pristine p(2×2)-reconstructed Si(100) with buckled dimers, C atom (in CH3; bonded to 3 H, and to Si of the surface) of reacted SiMe3(OMe) (split into C3H9OSi (on Si) and CH3 (on Si)), areal coverage of 0.85 per square nanometer by PBEsol ΔSCF on r2SCAN+rVV10 geometries (remark: not checked against measurements; other products may be lower) => core-level C 1s binding-energy shift (relative to C bonded to 3 H and O in gaseous SiMe3(OMe)) -3.21 eV
4H-SiC in No. 186, 4H polytype, atom: C with 4 Si at 1.89 Å by r2SCAN ΔSCF (remark: such values missed their lab check) => core-level C 1s binding-energy shift (relative to the mean over C's sites in the perfect crystal) 0.03 eV
Ir(111) with a quarter monolayer of O adsorbed at fcc hollows in a (2×2) pattern, C atom (bonded to 3 H and C; one of 3 alike) of intact adsorbed AlEt3, areal coverage of 0.98 per square nanometer by r2SCAN ΔSCF on r2SCAN+rVV10 geometries (remark: not checked against measurements; at best metastable, as a reacted form is lower) => core-level C 1s binding-energy shift (relative to C bonded to 3 H and C in gaseous AlEt3, after adding the adsorbate-free surface's work function) -1.32 eV, initial-state part of the C 1s shift (relative to C bonded to 3 H and C in gaseous AlEt3, after adding the adsorbate-free surface's work function) 1.64 eV, final-state (screening) part of the C 1s shift (relative to C bonded to 3 H and C in gaseous AlEt3, after adding the adsorbate-free surface's work function) -2.96 eV
clean surface of InGaZnO4 in the amorphous phase, C atom (in C6H15InN; bonded to 2 H, C and In) of reacted (3-dimethylaminopropyl)dimethylindium (split into C6H15InN (on O) and CH3 (on In)), areal coverage of 0.86 per square nanometer by PBEsol ΔSCF on r2SCAN+rVV10 geometries (remark: not checked against measurements; one small patch, and a learned potential made the glass; other products may be lower) => core-level C 1s binding-energy shift (relative to C bonded to 2 H, C and In in gaseous InMe2(dmp)) 0.74 eV
β-Si3N4 in P63/m, C on Si's site next to interstitial H, charge -1, atom: C with 1 H at 1.09 Å and 3 N at 1.48 to 1.54 Å, part of the defect by HSE06 ΔSCF on r2SCAN geometries (remark: such values missed their lab check) => core-level C 1s binding-energy shift (relative to C on Si's site at charge 0) -2.07 eV
Ru(0001)-(1×1)-H with H in all fcc hollows, C atom (in C4HF6; bonded to 3 F and C) of reacted hexafluorobutadiene (turned into C4HF6 (with H from the slab, on Ru)), areal coverage of 0.99 per square nanometer by PBEsol ΔSCF on r2SCAN+rVV10 geometries (remark: not checked against measurements; other products may be lower) => core-level C 1s binding-energy shift (relative to C bonded to 2 F and C in gaseous C4F6, after adding the adsorbate-free surface's work function) 0.12 eV
(111)-oriented CoSi2 with a bare surface ending in the atomic planes Si, Co, Si, C atom (bonded to 3 H and C) of intact adsorbed EtOH, areal coverage of 0.91 per square nanometer by RPBE ΔSCF on r2SCAN+rVV10 geometries (remark: not checked against measurements; the hole is probably overscreened in this small cell) => core-level C 1s binding-energy shift (relative to C bonded to 3 H and C in gaseous EtOH, after adding the adsorbate-free surface's work function) -0.03 eV
quartz (SiO2) in No. 154, C replacing Si paired with a K interstitial, charge +1, atom: C with 4 O at 1.36 to 1.43 Å and 1 K at 2.95 Å, part of the defect by HSE06 ΔSCF on r2SCAN geometries (remark: such values missed their lab check) => core-level C 1s binding-energy shift (relative to C on Si's site at charge 0) 0.97 eV
bare (-111) surface of monoclinic ZrO2, C atom (in C2H6N; bonded to 3 H and N; one of 2 alike) of the adsorbed product of the step Hf(NMe2)4 → Hf(NMe2)3* + NMe2*, areal coverage of 0.75 per square nanometer by PBEsol ΔSCF on r2SCAN+rVV10 geometries (remark: not checked against measurements; the product may have lower forms) => core-level C 1s binding-energy shift (relative to C bonded to 3 H and N in gaseous Hf(NMe2)4) -1.14 eV
bare Cu(111) surface, C atom (bonded to 3 H and C; one of 3 alike) of intact adsorbed GaEt3, areal coverage of 1.14 per square nanometer by PBEsol ΔSCF on r2SCAN+rVV10 geometries (remark: not checked against measurements) => core-level C 1s binding-energy shift (relative to C bonded to 3 H and C in gaseous GaEt3, after adding the adsorbate-free surface's work function) -1.50 eV
clean (010)-oriented NiSi surface (Pnma convention, b shorter than a and c), C atom (bonded to N and 2 C) of intact adsorbed aniline, areal coverage of 0.89 per square nanometer by RPBE ΔSCF on r2SCAN+rVV10 geometries (remark: not checked against measurements; the thin slab distorts; the surface is metastable, as it has a lower form) => core-level C 1s binding-energy shift (relative to C bonded to N and 2 C in gaseous aniline, after adding the adsorbate-free surface's work function) -1.13 eV
surface-hydroxylated m-HfO2(-111) (2.3 OH_t and 2.3 OH_br per nm²), C atom (in C5HF6O2; bonded to H and 2 C) of reacted hexafluoroacetylacetone (enol) (split into C5HF6O2 (on Hf) and H (on O)), areal coverage of 0.76 per square nanometer by PBEsol ΔSCF on r2SCAN+rVV10 geometries (remark: not checked against measurements; other products may be lower) => core-level C 1s binding-energy shift (relative to C bonded to H and 2 C in gaseous Hhfac) -1.71 eV